Task: estimate the GGA-PBE result for tetragonal Fe-Co-Pt-Ni compound Fe₂Co₂PtNi (P4mm, no. 99) (+3.6% biaxial strain parallel to (001), zero out-of-plane strain) (remark: doubtful: the k-mesh, or the interpolation on it, may be too coarse).
Answer: electronic DOS in a window of about ±0.2 eV centered on the Fermi energy 0.739 states/eV per atom and DOS spin polarization near E_F -57.09 %

Task: estimate the DFT-LDA result for B1 lutetium monosulfide.
Answer: K_0 122 GPa

Task: estimate the r2SCAN meta-GGA result for tetragonal NbN (niobium nitride) (I4₁md, no. 109).
Answer: volumetric mass density 8.168 g/cm^3, mean nearest-neighbour distance 2.219 Å, unit-cell edge length a 2.904 Å, lattice constant c 10.31 Å and average nearest-neighbor distance at the 6-coordinate N site 2.234 Å
Experiment gives NbN (NaCl type, Fm-3m) a density of 8.4 g/cm³.

Task: estimate the PBE+D3(BJ) result for rhombohedral indium gallium selenide (InGaSe₂) (R3m, no. 160) ((0001) biaxial strain, ε = +2%).
Answer: volume 27 Å³ per atom

Task: estimate the PET-OMat-S (machine-learned potential) result for trigonal tantalum niobium molybdenum phosphide (TaNbMoP₃) (P3m1, no. 156).
Answer: lowest Γ-point phonon frequency excluding acoustic modes (imaginary reported as negative) 136.4 cm^-1

Q: What does GGA-PBEsol give for cubic Ni₄TiSiO₈ (F4̄3m, no. 216) ([001] axis strained uniaxially by +0.8%)?
A: The maximum spin magnetic moment on a single atom is 1.514 Bohr magnetons, the strain energy per atom is 0.373 meV/atom and the uniaxial stress (tension positive) is 1.593 GPa.

Task: estimate the MACE-MPA-0 (machine-learned potential) result for AuNi3 (Pm-3m).
Answer: K_0 173 GPa

Q: What does MACE-MPA-0 (machine-learned potential) give for SnSi3O8 (P3m1) (remark: without LO-TO splitting)?
A: The highest-frequency Γ mode without LO–TO splitting is 1193 cm^-1.

Task: estimate the DFT-LDA result for Hg6PAs3 (R-3m).
Answer: N(E_F) 0.501 states/eV per atom

Task: estimate the MACE-MPA-0 (machine-learned potential) result for hexagonal SnSiO₄ (P6₃mc, no. 186).
Answer: lowest Γ-point phonon frequency excluding acoustic modes (imaginary reported as negative) -133.4 cm^-1

Q: What does HSE06@PBE give for rhombohedral indium oxide?
A: The calculated energy gap is 2.5 eV.
Measurements on it find a band gap of 3.0 eV (corundum type, approximate).

Task: estimate the PBE+U result for monoclinic lithium copper vanadium oxide (LiCuV₃O₇) (P2₁/m, no. 11).
Answer: volume 11 Å³ per atom

Q: What does GGA-PBE give for rhombohedral TlGaSSe (R3m, no. 160)?
A: The lowest Γ-point phonon frequency excluding acoustic modes (imaginary reported as negative) is 43.16 cm^-1.

Q: What does HSE06 hybrid DFT give for orthorhombic barium lead tin oxide (BaPbSn₂O₆) (Amm2, no. 38) ((001) biaxial strain, ε = +1%)?
A: The calculated energy gap is 2.5 eV.

Q: What does Stillinger-Weber (force field) give for hexagonal HgS (mercury sulfide) (P6₃mc, no. 186) ((0001) biaxial strain, ε = +2.25%)?
A: The strain energy per atom is 8.625 meV/atom and the half-trace of the in-plane stress tensor (compression negative) is 2.401 GPa.

Task: estimate the GGA-PBEsol result for orthorhombic W₃SeO₁₂ (Pmm2, no. 25).
Answer: m_e* 0.67 mₑ

Task: estimate the PET-OMat-S (machine-learned potential) result for rhombohedral aluminum vanadium carbide (AlVC₂) (R3m, no. 160).
Answer: lowest Γ-point phonon frequency excluding acoustic modes (imaginary reported as negative) 189.7 cm^-1

Q: What does PET-OMAD-S (machine-learned potential) give for monoclinic YGa₂BN₄ (Pm, no. 6)?
A: The formation enthalpy is -0.7 eV per atom.

Q: What does GGA-PBEsol give for MgZnSe2 (R3m) (+0.5% uniaxial strain along [11-20])?
A: The volume is 24 Å³ per atom.

Task: estimate the r2SCAN meta-GGA result for LuYAl2O6 (R32).
Answer: calculated energy gap 5.9 eV

Task: estimate the GGA-PBE result for L12 Fe₃Ni.
Answer: formation enthalpy 0.0 eV per atom

Q: What does PBE+U give for monoclinic rubidium manganese oxide (Rb₂Mn₆O₁₃) (C2/m, no. 12)?
A: The unit-cell edge length a is 15.71 Å, the unit-cell parameter b is 3.911 Å, the lattice constant c is 8.876 Å and the conventional unit-cell parameter β is 100.4 degrees.

Q: What does MACE-MPA-0 (machine-learned potential) give for rhombohedral CsHgAs₃O₆ (R3, no. 146)?
A: The volume is 22 Å³ per atom.

Q: What does MACE-MPA-0+D3(BJ) (machine-learned potential) give for Pb2HfTiO6 (Pmm2)?
A: The formation enthalpy is -2.6 eV per atom.

Q: What does GGA-PBEsol give for rhombohedral Nd-Li-Ag compound Nd₂Li₃Ag (R3̄m, no. 166) ([0001] axis strained uniaxially by +1%)?
A: The unit-cell edge length a is 5.538 Å, the lattice constant c is 15.03 Å, the volumetric mass density is 5.206 g/cm^3, the mean nearest-neighbour distance is 2.960 Å, the distance from silver to the closest atom in its first coordination shell is 2.972 Å and the distance from Ag to its farthest first-shell neighbor is 3.240 Å.

Q: What does GGA-PBE give for InGaSb2 (P3m1) (at 2 GPa)?
A: The unit-cell edge length a is 4.460 Å, the lattice constant c is 7.377 Å, the volumetric mass density is 5.594 g/cm^3, the mean nearest-neighbour distance is 2.704 Å, the distance from indium to the closest atom in its first coordination shell is 2.783 Å and the distance from In to its farthest first-shell neighbor is 2.828 Å.

Task: estimate the PET-OMat-S (machine-learned potential) result for MoCo3 (Pm-3m).
Answer: aggregate compressional wave velocity V_P 6.362 km s⁻¹, polycrystalline transverse sound velocity 3.488 km s⁻¹ and Debye temperature from elastic constants 513.2 K

Task: estimate the PET-OMAD-S (machine-learned potential) result for rhombohedral Li-Pd-Cd-Ga compound Li₄PdCdGa₂ (R3m, no. 160).
Answer: K_0 57 GPa

Task: estimate the r2SCAN meta-GGA result for orthorhombic Pb₄C₃Ge (Amm2, no. 38) (-3% biaxial strain parallel to (010), zero out-of-plane strain) (remark: doubtful).
Answer: strain energy per atom 22.38 meV/atom

Q: What does SevenNet-l3i5 (machine-learned potential) give for Ag6SnSb (Pmm2) (+2% biaxial strain in the (001) plane)?
A: The strain energy per atom is 2.100 meV/atom and the half-trace of the in-plane stress tensor (compression negative) is 0.839 GPa.

Q: What does PBEsol0 give for tetragonal calcium zirconium tin oxide (Ca₂ZrSnO₆) (I4/m, no. 87)?
A: The calculated smallest direct gap is 6.380 eV.

Task: estimate the GGA-PBE result for HfSnN2F2 (P-4m2).
Answer: m_e* 0.34 mₑ